Calculated properties

crystal; symmetry; system; theory; remark; result
monoclinic PbCdSn2Te4; P2/m; neutral V_Sn (site 1 of 2), vs. pure elements, 32 atoms/cell; DFT (PBEsol); doubtful; E_form 0.97 eV
Pt3Pd3Ge2Si; P3; neutral Pt vacancy, 27-atom cell, from the pure elements; DFT (r2SCAN); doubtful: it includes the strain energy of another functional's geometry; E_form 0.97 eV
BaSrPbS4; P21/m; -; DFT (r2SCAN); -; enthalpy of formation -1.45 eV/atom
2H-copper aluminum dioxide(10-10) slab; -; 4.9 Å thick; DFT (r2SCAN); -; surface energy σ 1.08 J/m^2
TaNiAl2; P4/mmm; -; SevenNet-l3i5 (machine-learned potential); without LO-TO splitting; maximum zone-center phonon frequency (no LO-TO splitting) 360 cm^-1
hexagonal LaNi6Si4; P-6m2; Ga_Si (9-fold site), 1-in-12 replacement; DFT (r2SCAN); -; "a 6.633 Å; c-axis lattice parameter 3.778 Å; average of the 9 shortest interatomic distances from the doping site 2.427 Å; relative change in mean atomic volume 0.749 %"
HfZr4TiN6; P3m1; neutral N vacancy (site 6 of 6), 36-atom cell, from the pure elements; r2SCAN+SOC; -; E_form 3.59 eV
triclinic Sc8Hf2Zr; P-1; -; HISS; -; computed band gap 0.00 eV
orthorhombic SrBiAs(001) slab; Cmcm; 10.8 Å thick; DFT (PBEsol); doubtful; density of electronic states g(E) within roughly 0.2 eV on either side of the Fermi level 0.589 states/eV per atom
BiNbO4; P-1; Pt substituting for Bi (7-fold site), 25% Pt; DFT (PBEsol); -; "total spin moment ms of the cell 1 μ_B; maximum local spin moment 0.383 μ_B"
Mn2Hf3S8; C2/m; -; hybrid DFT (HSE06); -; "volumetric mass density 5.325 g/cm^3; mean nearest-neighbour distance 2.494 Å; unit-cell parameter b 7.291 Å; c-axis lattice parameter 6.399 Å; interaxial angle β in the conventional cell 96.73 °; average distance between Hf and its 6 nearest neighbours 2.535 Å"
SiP; Pnnm; -; MS-B86bl; -; "onset energy of strong light absorption (abs. coeff. 10/μm) 1.963 eV; reflectance at 589 nm 38.75 %; n(589 nm) 4.149; 589 nm extinction coefficient 0.762; n(193 nm) 1.566; 193 nm extinction coefficient 2.737"
orthorhombic Pd3Te2(110) slab; Cmcm; 3.7 Å thick; PET-OMAD-S (machine-learned potential); -; surface energy σ 0.86 J/m^2
rhombohedral VCo2Ni(0001) slab; R-3m; 6.0 Å thick; DFT (r2SCAN); doubtful; work function 5.08 eV
hexagonal SrRh4Ga6; P-6m2; neutral H_i, vs. pure elements, 33 atoms/cell; MACE-MPA-0 (machine-learned potential); -; E_form -0.10 eV
Rh3Ni4; -; (001) thin film, approximately 12 Å thick, {100} in cubic notation; DFT (r2SCAN); -; magnetization M 0.91 μ_B/atom